HSE06 on r2SCAN geometries gives an O atom (bonded to 3 Ga; 2.63 Å from the defect) at an O vacancy holding one H (charge -1; as H on metal; the missing O was bonded to 2 Ga and 2 Zn; nearest metals Ga at 1.8 Å, Zn at 2.1 Å, Zn at 2.1 Å, Ga at 2.4 Å and Ga at 3.3 Å) in amorphous oxide of Ga and Zn in the atomic ratio 2:1 (remark: such values missed their lab check; a learned potential made the glass; metals trap two of the electrons; includes a lasting rearrangement of the glass) a quadrupole coupling C_Q of ¹⁷O of 6.25 MHz. HSE06 on r2SCAN geometries gives an O atom (bonded to 4 Ga; 3.04 Å from the defect) at an O vacancy holding one H (charge -1; as H on metal; the missing O was bonded to 2 Ga and 1 Zn; nearest metals Ga at 1.4 Å, Ga at 1.8 Å, Zn at 2.8 Å, Ga at 3.2 Å and Ga at 3.3 Å) in amorphous oxide of Ga and Zn in the atomic ratio 5:1 (remark: such values missed their lab check; a learned potential made the glass; metals trap two of the electrons) a quadrupole coupling C_Q of ¹⁷O of 2.43 MHz.